helvine (Mn4Be3Si3O12S)
functional: optB88-vdW+U
remark: not the ground state
magnetic moment: 0.87 Bohr magnetons per atom

LaSe2 (P21/c), (001) surface, 12.6 Å film
functional: DFT-PBEsol
E_surf: 0.80 J m-2

ordered Ga0.75Al0.25P0.25As0.75 (Pmm2), Cd substituting for Ga (CdGa) (next to 3 As and 1 P), 1-in-12 replacement
functional: DFT-r2SCAN
unit-cell edge length a: 3.984 angstrom
unit-cell parameter b: 7.985 angstrom
lattice parameter c: 5.637 angstrom
mean dopant-site bond length (CN = 4): 2.571 angstrom
relative change in mean atomic volume: 1.225 %

ZnNiHf2N(100) surface (P4/nmm), 11.9 Å slab
functional: r2SCAN+SOC
density of electronic states g(E) within roughly 0.2 eV on either side of the Fermi level: 0.461 states/eV per atom

Al3ZnCo2(110) surface (P4/mmm), 6.1 Å slab
functional: DFT-PBEsol
calculated bandgap energy: 0.00 eV

In3Cu8Hf (P1), neutral In-on-Cu antisite defect (InCu) (site 2 of 4), 36-atom simulation cell, with respect to the elemental phases
functional: r2SCAN+SOC
remark: doubtful: it includes the strain energy of another functional's geometry
ΔEf: 1.31 eV

InCrFBr2 (P4/mmm), neutral Cr vacancy, 30-atom cell
functional: r2SCAN+rVV10
density of electronic states g(E) within roughly 0.4 eV on either side of the Fermi level: 0.083 states/eV per atom
spin polarization near the Fermi level: 98.04 %
total spin magnetic moment of the cell: 18 μ_B
maximum local spin moment: 3.149 μ_B

SnPt2La5 (Fmmm), neutral La-on-Pt antisite defect (LaPt) (site 1 of 2), 32-atom simulation cell, with respect to the elemental phases
functional: DFT-r2SCAN
ΔEf: 3.57 eV

AlCuAg2Se4 (I-4), neutral Ag vacancy (VAg) (site 1 of 2), 32-atom simulation cell, with respect to the elemental phases
functional: DFT-r2SCAN
ΔEf: 1.28 eV

InHf6Sb (Pm-3), Bi substituting for Sb (BiSb), 1-in-4 replacement
functional: PET-OMat-S (machine-learned potential)
substitution energy E_sub: 0.86 eV

SnSb11 (P3m1), Bi substituting for Sn (BiSn), 1-in-4 replacement
functional: DFT-PBEsol
substitution energy E_sub: 0.00 eV

InAl2C (P63/mmc)
functional: HISS
density of electronic states g(E) within roughly 0.2 eV on either side of the Fermi level: 0.111 states/eV per atom

Au3Ni3Te8 (R-3m), Bi substituting for Au (BiAu) (6-fold site), 1-in-6 replacement
functional: DFT-HSE06
density of electronic states g(E) within roughly 0.4 eV on either side of the Fermi level: 0.443 states/eV per atom

ZnCaO2(10-10) surface (P3121), 11.0 Å slab
functional: PBEsol+D3(BJ)
remark: doubtful: it includes the strain energy of another functional's geometry
E_surf: 1.46 J m-2

Mo3CsS3(0001) surface (P63/m), 11.0 Å slab
functional: DFT (LDA)
WF: 4.10 eV

GaCuZr (F-43m), Hf substituting for Zr (HfZr), 1-in-8 replacement
functional: r2SCAN+SOC
remark: doubtful: it includes the strain energy of another functional's geometry
substitution energy E_sub: 0.26 eV